According to r²SCAN, tetragonal Tl2RuO6 (thallium ruthenium oxide) (P42/mnm) has a net moment of 0.00 μB/atom.

At the r²SCAN level, monoclinic CoSb2(001) (spin-unpolarized) shows a surface energy of 0.94 J/m2.

At the r²SCAN+U level, tetragonal MnGe2O6(110) (P42/mnm) shows a surface energy of 1.13 J/m2.

According to r²SCAN, trigonal CsZr27Bi18N18 (cesium zirconium bismuth nitride) (P3m1) has a bulk modulus of 30 GPa.

At the r²SCAN level, rhombohedral PdTi8As4Te8 (R-3m) shows an energy of formation of -0.88 eV/atom.

At the r²SCAN level, the (100) surface of CaCoSi2 (P21/m) (remark: on (100), nearest to Ca and Si) shows a barrier to splitting gaseous NH3 in r2SCAN of 0.07 eV, a barrier to splitting adsorbed NH3 in r2SCAN of 0.94 eV, a transition-state energy for splitting NH3 in r2SCAN of 0.07 eV and an energy of NH3's fragments side by side in r2SCAN of -1.09 eV.

At the HSE06 level, AlCrTa2O8 (Imm2) shows a calculated band gap of 4.18 eV.

According to r²SCAN, Sc4Zr8N15 (C2/m) has a bulk modulus of 191 GPa.